First-principles data

1. single Si vacancy in the near-interface region of Si2N2O on (001)-oriented Si, located in Si, interface 1 at a distance of 3.5 Å: HSE06 (remark: one site in one model; shallow levels aren't counted; a nearby site is lower; a lower state of another sort isn't counted; a broken-symmetry spin state) thermodynamically stable charge state with the Fermi level at the Si valence band maximum 1 e, stable charge state with the Fermi level at the conduction band minimum of Si -2 e
2. Au on Si's site with added H near the interface of Si4O5N2 on Si(001), 3.4 Å into the Si from interface 1: HISS (remark: one site in one model; shallow levels aren't counted) thermodynamically stable charge state with the Fermi level at the Si valence band maximum 1 e, stable charge state with the Fermi level at the conduction band minimum of Si -1 e
3. H interstitial near the SiO2/Si(001) interface (model 2), 1.2 Å into the Si from interface 1, bonded to 2 Si at charge +1, bonded to 1 O at charge -1: HSE06 (remark: one site in one model; shallow levels aren't counted; the H stays a proton, with its electrons on the stack's own atoms) thermodynamically stable charge state with the Fermi level at the Si valence band maximum 1 e, stable charge state with the Fermi level at the conduction band minimum of Si -1 e
4. interstitial H near the interfaces of HfO2 on an interfacial SiO2 layer on Si(110), 0.6 Å on the Si side of interface 1, the top Si(110) face under SiO2, coordinated by 1 Si at charge +1 and by 1 Si at charge -1: r²SCAN (remark: one site in one model; shallow levels aren't counted; its depth differs with its charge) thermodynamically stable charge state with the Fermi level at the Si valence band maximum 1 e, stable charge state with the Fermi level at the conduction band minimum of Si -1 e